8H-carborundum, pressurized to 7.5 GPa by r²SCAN → lattice constant a 3.046 Å, lattice constant c 19.92 Å, density 3.326 g/cm³, mean distance to the nearest neighbour 1.865 Å, shortest distance from Si to its first shell of neighbours 1.865 Å, longest distance from Si to its first shell of neighbours 1.873 Å; vs experiment: SiC (8H, P63mc) at ambient pressure: a = 3.079, c = 20.147 Å; SiC (hexagonal, P63mc) at ambient pressure: density 3.21 g/cm³ (293 K)
Li4Cl3Br (Pm-3m) by HSE → lattice constant a 5.216 Å, density 2.505 g/cm³, mean distance to the nearest neighbour 2.608 Å, shortest distance from Li to its first shell of neighbours 2.608 Å, longest distance from Li to its first shell of neighbours 2.608 Å
tetragonal ErNbSi (P4/nmm) by GGA-PBEsol → energy of formation -0.60 eV/atom
monoclinic BaCaH2O2At2 (Cm) by GGA-PBEsol → bulk modulus 24 GPa
trigonal Al3PSb2 (P3m1) by LAK → calculated smallest direct gap 0.972 eV
rhombohedral Ni3C (trinickel carbide) (R-3c), +2% uniaxial deformation along [11-20], cell otherwise fixed by r²SCAN → mean distance to the nearest neighbour 1.872 Å, shortest distance from Ni to its first shell of neighbours 1.869 Å, longest distance from Ni to its first shell of neighbours 1.881 Å
rhombohedral Nb2Ru3Co (R-3m) by GGA-PBEsol → density 10.51 g/cm³, mean distance to the nearest neighbour 2.592 Å, lattice constant a 5.019 Å, lattice constant c 11.91 Å, mean distance from the Ru site to its 6 nearest neighbours 2.492 Å
GaAlSeS (P3m1), -3% biaxial strain in the (0001) plane by PBEsol+D3(BJ) → volume 21.1 Å³/atom